DD-r²SCAN + one-dimensional multiphonon theory with HSE06 coupling gives the complex formed by the H interstitial and Ge replacing Si in 4H-carborundum (cubic-like Si lattice site (k), N↑ − N↓ = 0 at charge +1 and 1 at charge 0 (moments in μB), local-minimum but not lowest-energy structure at charge +1) (remark: one charge is never the lowest (negative U); one vibration describes it poorly; from an extrapolated curve; other routes probably dominate; such values missed their lab check badly, and real capture can be far faster) a direct multiphonon capture cross-section at 300 K (electron capture at charge +1) of 4.1e-15 cm².
DD-r²SCAN + one-dimensional multiphonon theory with HSE06 coupling predicts that C replacing Al in aluminium nitride (net spin moment: 0 μB for charge +1, 1 μB for charge 0) (remark: one vibration describes it poorly; the carrier changes its orbital on the way; from an extrapolated curve; near or past the s-wave limit, so it only shows fast capture; such values missed their lab check badly, and real capture can be far faster) has a direct multiphonon capture cross-section at 300 K (electron capture at charge +1) of 1.7e-12 cm².
DD-r²SCAN + one-dimensional multiphonon theory with HSE06 coupling gives W replacing Ti in rutile titanium(IV) oxide (net spin moment: 0 μB for charge +2, 1 μB for charge +1) (remark: depends on the cell's size; from an extrapolated curve; other routes probably dominate; such values missed their lab check badly, and real capture can be far faster) a direct multiphonon capture cross-section at 300 K (electron capture at charge +2) of 2.5e-15 cm².
HISS + one-dimensional multiphonon theory with HSE06 coupling gives the complex formed by an In monovacancy and Mg replacing Zn in indium gallium zinc oxide (P2/m) (cations ordered, In site, first shell of 6 O with mean distance 2.19 Å, m$_{tot}$ = 2 μB at q = -1 and 1 μB at q = -2) (remark: the same atoms are lower as another defect; such values missed their lab check badly, and real capture can be far faster) a direct multiphonon capture cross-section at 300 K (electron capture at charge -1) of 8.5e-19 cm².
r²SCAN + one-dimensional multiphonon theory with HSE06 coupling predicts that the complex formed by the Si self-interstitial and Ge on a lattice site in elemental silicon (total spin moment of 1 μB in the +1 charge state and 0 μB in the 0 charge state, with a metastable structure in the 0 charge state) (remark: one charge is never the lowest (negative U); it has rearranged away from the named sites; the carrier changes its orbital on the way; one vibration describes it poorly; from an extrapolated curve; other routes probably dominate; such values missed their lab check badly, and real capture can be far faster) has a direct multiphonon capture cross-section at 300 K (electron capture at charge +1) of 2.2e-14 cm².
HSE06 + one-dimensional multiphonon theory predicts that the complex formed by P replacing N and Ca replacing Ga in gallium mononitride (total spin moment of 0 μB in the +3 charge state and 1 μB in the +2 charge state, with a metastable structure in the +3 charge state) (remark: it has rearranged away from the named sites; one charge is never the lowest (negative U); the same atoms are lower as another defect; the repulsion is overstated; such values missed their lab check badly, and real capture can be far faster) has a direct multiphonon capture cross-section at 300 K (hole capture at charge +2) of 2.5e-20 cm², a direct multiphonon capture cross-section at 150 K (hole capture at charge +2) of 4.7e-22 cm², a direct multiphonon capture cross-section at 450 K (hole capture at charge +2) of 1.6e-19 cm², a direct multiphonon capture coefficient at 300 K (hole capture at charge +2) of 2.6e-13 cm³/s and an activation energy of the capture cross-section near 300 K (hole capture at charge +2) of 0.13 eV.
HISS + one-dimensional multiphonon theory with HSE06 coupling predicts that the complex formed by an In monovacancy and Mg replacing In in bixbyite diindium trioxide (Ia$\bar{3}$) (In sites with 6 O ligands, mean bond length 2.18 Å, and 6 O ligands, mean bond length 2.19 Å, net spin moment 4 μB when the charge is +2 and 3 μB when it is +1) (remark: the same atoms are lower as another defect; the host also self-traps holes; the repulsion is overstated; such values missed their lab check badly, and real capture can be far faster) has a direct multiphonon capture cross-section at 300 K (hole capture at charge +1) of 2e-21 cm².
DD-r²SCAN + one-dimensional multiphonon theory with HSE06 coupling gives the complex formed by an O monovacancy and Si replacing Hf in monoclinic hafnium(IV) oxide (P2$_1$/c) (O sublattice position coordinated by 3 Hf atoms, mean separation 2.08 Å, total spin magnetization 0 μB (charge state -2), 1 μB (charge state -3), metastable state of the -3 defect) (remark: a lower electronic state was found; it has rearranged away from the named sites; one charge is never the lowest (negative U); such values missed their lab check badly, and real capture can be far faster) a direct multiphonon capture cross-section at 300 K (electron capture at charge -2) of 2.4e-18 cm².
HSE06 + one-dimensional multiphonon theory gives the Mo interstitial in alpha-aluminum(III) oxide (R$\bar{3}$c) (net spin moment: 1 μB for charge -1, 0 μB for charge -2) (remark: one charge is never the lowest (negative U); such values missed their lab check badly, and real capture can be far faster) a direct multiphonon capture cross-section at 300 K (electron capture at charge -1) of 9.3e-18 cm², a direct multiphonon capture cross-section at 150 K (electron capture at charge -1) of 2.4e-18 cm², a direct multiphonon capture cross-section at 450 K (electron capture at charge -1) of 1.7e-17 cm², a direct multiphonon capture coefficient at 300 K (electron capture at charge -1) of 1.8e-10 cm³/s and an activation energy of the capture cross-section near 300 K (electron capture at charge -1) of 0.04 eV.
HISS + one-dimensional multiphonon theory with HSE06 coupling predicts that Zr on Ga's site next to a vacancy of Ga in β-Ga2O3 (C2/m) (on the Ga site with 4 O neighbours at a mean 1.84 Å and the Ga site with 6 O neighbours at a mean 2.00 Å, net spin 1 μB at charge -1 and 0 μB at charge -2, in a metastable form at charge -1 and -2) (remark: one charge is never the lowest (negative U); such values missed their lab check badly, and real capture can be far faster) has a direct multiphonon capture cross-section at 300 K (electron capture at charge -1) of 2.4e-20 cm².
HSE06 + one-dimensional multiphonon theory gives P on Si's site next to P on Si's site in β-Si3N4 (P63/m) (net spin 0 μB at charge +2 and 1 μB at charge +1) (remark: one charge is never the lowest (negative U); the pair isn't bound at some charges; such values missed their lab check badly, and real capture can be far faster) a direct multiphonon capture cross-section at 300 K (hole capture at charge +1) of 9.8e-22 cm², a direct multiphonon capture cross-section at 150 K (hole capture at charge +1) of 2.8e-23 cm², a direct multiphonon capture cross-section at 450 K (hole capture at charge +1) of 9.3e-21 cm², a direct multiphonon capture coefficient at 300 K (hole capture at charge +1) of 1.1e-14 cm³/s and an activation energy of the capture cross-section near 300 K (hole capture at charge +1) of 0.14 eV.
HISS + one-dimensional multiphonon theory with HSE06 coupling gives interstitial N in HfZrO4 (Pc) (net spin 0 μB at charge -1 and 1 μB at charge -2) (remark: one charge is never the lowest (negative U); such values missed their lab check badly, and real capture can be far faster) a direct multiphonon capture cross-section at 300 K (electron capture at charge -1) of 5.6e-22 cm².